At the PBE0-D3(BJ)/SMD//B3LYP-D4 level, the aqueous cleavage of the Si-N bond of Si(CH2SiH3)(OH)2-NHSiH3 (a cluster model of SiCN) by HF2⁻ (3 further explicit waters, etchant at 1 mol/L, associative path) (remark: this method missed its lab check; in ωB97M-V/SMD it lies below a neighboring minimum, so is no barrier from that side) shows a ΔG of TS2 vs. separated reactants (Si–N cleavage, 25 °C) of 8.7 kJ/mol.
At the LAK + Boltzmann transport level, fcc Ir(100) roughened by a half-monolayer strip of its own atoms between two straight steps (steps about 13.6 Å apart, 74 Å² surface cell) (remark: the same calculation in r2SCAN missed its lab check) shows a degree of diffuse electron scattering, 1 - p (0 when purely specular) of 0.542, a Δρ·d per surface, thick-film limit, averaged over current directions of 4.07 μΩ cm nm, a size-effect resistivity increase × thickness for one surface (thick film, J ∥ [011], J ∥ steps) of 3.08 μΩ cm nm and a Δρ·d per surface (thick-film limit, current along [011̄], across the steps) of 5.07 μΩ cm nm.